{"formula": "orthorhombic TaMoTe4", "sg": "#31", "case": "sheet, 1 layer", "xc": "MS-PBEl", "remark": "doubtful", "work function [eV]": 4.80}
{"formula": "CrPtNi3", "sg": "C2/m", "case": "(100) surface, 19.0 Å film", "xc": "HISS", "work function [eV]": 4.44}
{"formula": "ZrTa2WC4", "sg": "R3m", "case": "(11-20) surface, 6.3 Å film", "xc": "HSE", "work function [eV]": 3.85}
{"formula": "(101)-oriented tetragonal ordered Ba2.5Ca0.5Mg2 surface", "sg": "#123", "case": "16.7 Å film", "xc": "BEEF-vdW", "work function [eV]": 2.85}
{"formula": "(100)-oriented tetragonal Nb3Si2 surface", "sg": "#127", "case": "16.8 Å film", "xc": "DFT-LDA", "work function [eV]": 4.53}
{"formula": "(001)-oriented MoSi2-type OsAl2 surface", "case": "4.1 Å film", "xc": "HSE", "work function [eV]": 3.45}
{"formula": "(001)-oriented orthorhombic CoNiSi surface", "sg": "#62", "case": "10.5 Å film", "xc": "GGA-PBEsol", "work function [eV]": 4.74}
{"formula": "molybdenum dioxide", "case": "(110) film, about 10 Å thick, with Se for the outermost O", "xc": "HSE", "work function [eV]": 4.87}
{"formula": "Ta3NbC", "sg": "C2/m", "case": "(110) surface, 9.4 Å film", "xc": "HSE", "work function [eV]": 3.45}
{"formula": "Ti6N5", "sg": "C2/m", "case": "(110) surface, 12.8 Å film", "xc": "BEEF-vdW", "work function [eV]": 3.51}
{"formula": "(100)-oriented monoclinic V5Al2 surface", "sg": "#12", "case": "13.7 Å film", "xc": "HSE", "work function [eV]": 3.95}
{"formula": "Cu2InSi", "sg": "P21/m", "case": "(100) surface, 7.9 Å film", "xc": "r²SCAN", "work function [eV]": 4.65}
{"formula": "(101)-oriented tetragonal ScTi2Ga4 surface", "sg": "#139", "case": "12.5 Å film", "xc": "DFT-LDA", "work function [eV]": 4.64}
{"formula": "Mg8Pt2Ni", "sg": "C2/m", "case": "(110) surface, 4.3 Å film", "xc": "GGA-PBEsol", "work function [eV]": 3.07}
{"formula": "monoclinic NbCr2Se6", "sg": "#12", "case": "sheet, 1 layer", "xc": "r²SCAN", "work function [eV]": 5.84}
{"formula": "BaMgGa3", "case": "(100) film, about 14 Å thick, with Sn for the outermost Ga", "xc": "HISS", "work function [eV]": 3.79}
{"formula": "(11-20)-oriented rhombohedral SnSi3CGe3 surface", "sg": "#160", "case": "7.6 Å film", "xc": "GGA-PBEsol", "work function [eV]": 4.69}
{"formula": "SrPd4Bi2", "case": "(001) film, about 11 Å thick (on the ordered crystal's own axes)", "xc": "GGA-PBEsol", "work function [eV]": 3.94}
{"formula": "(010)-oriented orthorhombic Mg4La2PtAg surface", "sg": "#38", "case": "4.4 Å film", "xc": "HSE", "work function [eV]": 3.11}
{"formula": "(10-10)-oriented hexagonal CaAgBi surface", "sg": "#186", "case": "12.5 Å film", "xc": "BEEF-vdW", "work function [eV]": 4.24}
{"formula": "(11-20)-oriented rhombohedral Sc4Ag2CuAl surface", "sg": "#166", "case": "4.7 Å film", "xc": "HISS", "work function [eV]": 3.68}
{"formula": "Cr2O3", "case": "(010) film, about 8 Å thick, with V for the outermost Cr", "xc": "MS-B86bl", "work function [eV]": 4.01}
{"formula": "WPt5Zn4", "sg": "P4/mmm", "case": "(110) surface, 5.9 Å film", "xc": "HSE", "work function [eV]": 4.76}
{"formula": "MgLaYAl", "case": "(110) film, about 8 Å thick, with Ce for the outermost La", "xc": "GGA-PBEsol", "work function [eV]": 3.53}